Zr(NEtMe)4 adsorbed on fluorinated β-Ga2O3(010), with 2.9 terminal F and 8.7 bridging F per nm², non-dissociative adsorption, θ = 0.49 nm⁻² by ωB97M-V//r²SCAN+rVV10 (remark: not checked against measurements; the surface is metastable, as it has a lower form; a bond of the surface opens) => E_slab+ads − E_slab − E_ads,free -3.72 eV
O vacancy with added F near the amorphous Al₂O₃/amorphous InGaZn₄O₇ interface, within non-crystalline InGaZn₄O₇, 1.0 Å from interface no. 1 by HSE06 (remark: one site in one model; a lower structure may be missing; not checked against measurements) => E_bind (> 0 if bound) relative to interstitial F 7.0 Å into amorphous InGaZn₄O₇, EF at VBM (a-InGaZn₄O₇) -1.19 eV, binding energy of F relative to interstitial F at 7.0 Å into the amorphous InGaZn₄O₇, positive for bound, EF at the a-InGaZn₄O₇ midgap 1.28 eV, binding energy (positive if bound) relative to interstitial F 7.0 Å into the amorphous InGaZn₄O₇, Fermi level at the CBM of amorphous InGaZn₄O₇ 1.37 eV